Simulation summary

We ran r²SCAN+U on YPu3O8 in No. 166 and found that its formation energy from the elements is -3.5 eV atom⁻¹.
We ran r2SCAN meta-GGA on Ba2Zn3Al in No. 69 and found that its spectral extent of optical hyperbolicity is 0.00 eV and its mean imaginary part of the interband dielectric function from 800 to 2500 nm is 32.
When K2LiPaS4 in No. 10 is calculated with r²SCAN+rVV10, the distance between the nearest protactinium and sulfur atoms is 2.55 Å, the distance between the nearest lithium and sulfur atoms is 2.67 Å and the distance between the nearest potassium and sulfur atoms is 3.11 Å.
When Co5Ni4Pt4 in I4/m is calculated with r2SCAN meta-GGA, the Ni local moment is 0.88 μB and the Pt local moment is 0.35 μB.
We ran r²SCAN shifted to the HSE06 gap on Na2CdTiF8 in Cmmm and found that its E_onset (direct absorption, α = 1/μm) is 5.60 eV, its theoretical blueshift of the absorption onset from the bandgap is 0.11 eV, its E_onset (direct absorption, α = 10/μm) is 7.29 eV, its linear absorption coefficient (direct transitions, 589 nm) is 0.00 per μm and its photovoltaic efficiency limit of a 0.5 μm film from direct optical transitions is 0.0 %.
We ran r²SCAN + spin-orbit coupling on CsAc2(IO6)(O2) in No. 10 and found that its electronic band gap at the r2SCAN+SOC level is 2.46 eV.
We ran r2SCAN meta-GGA on BaNi4P2 in No. 166 and found that its bulk resistivity times mean free path along the axis where the product is largest is 18.0 ×10⁻¹⁶ Ω m².
When Y3Mg3Pt2Cu in No. 189 is calculated with r2SCAN meta-GGA, the reflectivity (450 nm) is 53 %, the reflectivity (550 nm) is 62 %, the reflectivity (633 nm) is 61 % and the reflectivity (650 nm) is 61 %.
When Cs3Ce3SnSe8 in No. 166 is calculated with r²SCAN+rVV10, the average Bader volume of Cs is 38.7 Å^3, the average Bader volume of Ce is 21.0 Å^3, the average Bader volume of Sn is 19.8 Å^3 and the average Bader volume of Se is 38.8 Å^3.
We ran r²SCAN+rVV10 on Ga(HF2)F2 in No. 15 and found that its theoretical minimum direct energy gap is 6.60 eV.
We ran r²SCAN+rVV10 shifted to the HSE06 gap on FrFeSe2 in C2/c and found that its n(0) is 2.29, its ε_inf is 5.25, its n(589 nm) is 2.57, its optical anisotropy Δn in the long-wavelength limit is 0.267, its Δn(589 nm) is 0.422 and its E_onset (direct absorption, α = 1/μm) is 2.46 eV.
When B32 LiZn is calculated with r2SCAN meta-GGA (remark: metallic, and in good metals electrons carry most of the heat), the B/G is 1.61, the longitudinal sound velocity is 4.53 km s⁻¹, the S-wave velocity V_S is 2.64 km s⁻¹, the Debye sound velocity v_D is 2.93 km s⁻¹, the Θ_D is 361 K and the κ_min is 0.93 W/(m·K).
When Au7Ga in No. 225 is calculated with r2SCAN meta-GGA, the bulk modulus is 146 GPa.
When TiTaMoAl in No. 99 is calculated with r2SCAN meta-GGA, the bulk modulus is 168 GPa.
We ran r²SCAN+rVV10 on LaSb3S6 in No. 11 and found that its average La Bader charge is 1.90 e, its average Sb Bader charge is 1.28 e and its average S Bader charge is -0.96 e.
We ran r²SCAN+rVV10 on C16H10Cl2N2O4 in No. 14 and found that its effective mass of electrons along the crystallographic b axis is 3.2 m_e, its electron effective mass along a is 4.8 m_e and its effective electron mass along c* is 25 m_e.
When Sr4Fe2WMoO12 in No. 2 is calculated with r²SCAN+U, the net magnetization is 0.0 Bohr magnetons per atom.
When BaSn5 in No. 191 is calculated with r2SCAN meta-GGA, the formation energy from the elements is -0.3 eV atom⁻¹.
When ErFeB4 in No. 55 is calculated with r2SCAN meta-GGA, the bulk resistivity times mean free path along the axis where the product is largest is 49.9 ×10⁻¹⁶ Ω m².
When RbVBr3 in No. 194 is calculated with r²SCAN+U+rVV10 shifted to the HSE06 gap, the E_onset (direct absorption, α = 1/μm) is 4.22 eV, the theoretical blueshift of the absorption onset from the bandgap is 0.13 eV, the E_onset (direct absorption, α = 10/μm) is 5.13 eV, the linear absorption coefficient (direct transitions, 589 nm) is 0.00 per μm and the photovoltaic efficiency limit of a 0.5 μm film from direct optical transitions is 0.0 %.
We ran r²SCAN + spin-orbit coupling on LiScSi2O6 in P21/c and found that its valence-band spin splitting Δ_v is 0.00 meV, its valence-band linear Rashba/Dresselhaus spin-splitting coefficient is 0.00 eV Å, its spin-orbit-induced spin splitting in the conduction band is 0.00 meV and its k-linear conduction-band spin-splitting coefficient is 0.00 eV Å.
We ran r2SCAN meta-GGA on NbVSi in No. 62 and found that its unscreened plasma energy of the conduction electrons is 3.15 eV, its smallest principal Drude plasma energy ħω_p is 2.71 eV, its lowest bulk plasmon energy is 20.16 eV, its opaque-surface solar absorptance α_sol is 43 %, its daylight transmission at 10 nm thickness is 22 % and its spectral extent of optical hyperbolicity is 0.00 eV.
When Mg2HfZr4 in No. 65 is calculated with r2SCAN meta-GGA, the average Mg Bader charge is 0.47 e, the average Hf Bader charge is -0.34 e and the average Zr Bader charge is -0.15 e.
When CaMg30CrO32 in P4/mmm is calculated with r²SCAN+U, the spin splitting between the valence band edges is 3.82 eV and the energy of the other spin channel's band edge above the conduction band minimum is 0.09 eV.